Simulation summary

compound & system & method & remark & q$_{IAO}$(C) in the ground state [e] \\
\hline
SiO2 on 4H-SiC(11-20) & C atom (bonded to 3 Si at 1.84 to 1.85 Å; 2.3 Å from the defect's centre; 2.2 Å into the 4H-SiC from the interface) at a Si vacancy with added 2 H (charge -1; spin moment 1 μB; 2.1 Å into the 4H-SiC from the interface) in a stack & HSE06 hybrid DFT & one small model of the interface & -0.89 \\
Al2O3 on 4H-SiC(0001) & C atom (bonded to 4 Si at 1.86 to 1.91 Å; 2.2 Å from the defect's centre; 3.9 Å into the 4H-SiC from the interface at the Si face (0001) of 4H-SiC) at interstitial H (charge -1; 5.2 Å into the 4H-SiC from the interface at the Si face (0001) of 4H-SiC) in a stack & HSE06 hybrid DFT & one small model of the interface & -1.07 \\